Within DFT-PBEsol, Ag2CuZn3 in Cmmm, no. 65 is found to have a mean density of states in a window of roughly ±0.4 eV centred on E_F of 0.241 states/eV per atom.